First-principles data

Q: What does HSE06 give for the Mg-O pair (MgSi–OC) in 4H-SiC (4H, charge state -1, S = 1/2, hexagonal C and quasi-cubic Si sites, approximately Cs symmetry)?
A: The combined contribution of all carbon atoms to the net spin magnetisation is 0.27 electrons, the combined contribution of all magnesium atoms to the net spin magnetisation is 0.00 electrons, the combined contribution of all oxygen atoms to the net spin magnetisation is 0.03 electrons and the combined contribution of all silicon atoms to the net spin magnetisation is 0.70 electrons.